Simulation summary

Within DFT-LDA, ScBi2SbTe6 [R3m] is found to have a computed band gap Eg of 0.44 eV.
LaCu2Ge2 [I4/mmm] (under 8 GPa pressure) was studied in DFT-LDA, where its computed band gap Eg equals 0.00 eV.
Within HSE06@PBE, Si2N2O [Cmc2_1] ((100) in-plane biaxial strain of +1%) is found to have a computed band gap Eg of 6.40 eV.
Sc2Ge2Se5 [P-3m1] was studied in HSE06 hybrid DFT, where its computed band gap Eg equals 1.19 eV.